First-principles data

Formula	System	Theory	Remark	¹⁷O quadrupolar coupling constant C_Q [MHz]	η (EFG)
amorphous InGaZnO4 (cooled at 270 K/ps)	O atom (bonded to 2 Ga and 1 Zn; 2.08 Å from the defect) at interstitial H (charge -1; as a hydroxyl; nearest metals Zn at 2.5 Å, In at 2.7 Å, Ga at 2.9 Å, In at 3.0 Å and In at 3.0 Å)	r2SCAN	such values missed their lab check; a learned potential made the glass; it may ionize in a larger cell; metals trap two of the electrons, and in HSE06 such forms are almost never as stable as charge +1	5.07	0.44